| Formula | Symmetry | Functional | B_0 [GPa] | measured |
|---|---|---|---|---|
| SrCuGe | P63/mmc | r2SCAN meta-GGA | 59 | - |
| In6Se7 | P21/m, No. 11 | r2SCAN+rVV10 | 42 | - |
| Cs2GeCl4 | Fmm2, No. 42 | r2SCAN+rVV10 | 17 | - |
| CaPbS2 | Fd-3m, No. 227 | r2SCAN+rVV10 | 62 | - |
| triclinic Sr2V2O7 | - | r2SCAN meta-GGA | 58 | - |
| LiMgBN2 | I-4m2, No. 119 | r2SCAN+rVV10 | 88 | - |
| CoGe2 | I4/mcm | r2SCAN meta-GGA | 144 | - |
| Y5Ru4Te5 | P4/n, No. 85 | r2SCAN+rVV10 | 93 | - |
| Co7Ni | Fm-3m, No. 225 | r2SCAN meta-GGA | 212 | - |
| CaMgBi | I4/mmm, No. 139 | r2SCAN+rVV10 | 43 | - |
| CuAl2PN4 | Pmn21, No. 31 | r2SCAN meta-GGA | 213 | - |
| cubic Laves phase HfCo2 | - | r2SCAN meta-GGA | 184 | bulk modulus 167 GPa |
| Ti5CuSb3 | P63/mcm, No. 193 | r2SCAN meta-GGA | 129 | - |
| Na17BaMg18RhBi17 | Cm, No. 8 | r2SCAN+rVV10 | 28 | - |
| InNb6Te3Se5 | P-6, No. 174 | r2SCAN meta-GGA | 79 | - |
| NaCu6Ta8O24 | Pm-3, No. 200 | r2SCAN meta-GGA | 217 | - |